Simulation summary

When Ag substituting for Pd (13-fold site) in Pd3B (Pnma) (1 in 24) is calculated with DFT-r2SCAN, the density of states within about 0.4 eV of the Fermi level is 0.351 states/eV per atom.